Computed values

When monoclinic CuScSe2 in #12 is calculated with r²SCAN+rVV10, the density is 5.42 g/cm³, the energy above competing phases is -3 meV/atom and the cohesive energy is 4.72 eV/atom. Experimentally, CuScSe2 (trigonal, P-3) has a density of 5.39 g/cm³ (X-ray). We ran r²SCAN+D4 on ikunolite (Bi4S3) in R-3m and found that its density is 7.66 g/cm³, its energy above competing phases is 41 meV/atom and its states at Fermi level is 0.12 per eV per atom. Experiment gives Bi4S3 (R-3m) a density of 7.97 g/cm³ (ikunolite). When monoclinic gallium(III) selenide is calculated with r2SCAN, the density is 4.95 g/cm³, the energy above competing phases is -21 meV/atom and the cohesive energy is 3.36 eV/atom. As measured, Ga2Se3 (phase not stated) has a cohesive energy of 3.37 eV per atom (heats of formation). We ran r²SCAN+U on monoclinic Rb2Cu9CdV6O26 in #6 and found that its density is 4.79 g/cm³ and its energy above competing phases is 11 meV/atom.